{"compound": "CsAuZnSe2", "space_group": "C2/m", "system": "neutral Cs-site vacancy (V_Cs), calculated in a cell of 30 atoms", "method": "PBEsol", "calculated largest gap near EF [eV]": 1.784, "calculated energy gap between occupied and unoccupied states [eV]": 0.000}
{"compound": "Mo2SSe2Te", "system": "sheet", "method": "PBEsol", "calculated largest gap near EF [eV]": 1.399, "calculated energy gap between occupied and unoccupied states [eV]": 1.399}
{"compound": "Ru5RhPt2", "space_group": "P3m1", "system": "(11-20) surface plane, t_film = 4.1 Å", "method": "PBEsol", "surface energy γ [J/m^2]": 3.16}
{"compound": "Cu4NiAgAl6", "space_group": "I4/mmm", "method": "r²SCAN", "density [g/cm3]": 6.090, "⟨dNN⟩ [angstrom]": 2.565, "a-axis length [angstrom]": 4.298, "c-axis length [angstrom]": 17.20, "mean Ni–neighbor distance (8 nearest neighbors) [angstrom]": 2.614, "mean Ag–neighbor distance (8 nearest neighbors) [angstrom]": 2.614}